Calculated properties

When SeO2Cl2 in Fdd2 (pressurized to 8 GPa) is calculated with rev-vdW-DF2, the calculated minimum direct energy gap is 1.851 eV.
We ran r2SCAN+rVV10 on ordered Sn0.5Ge0.5O in Pc (biaxially strained by +0.5% in the (010) plane) and found that its calculated minimum direct energy gap is 2.284 eV.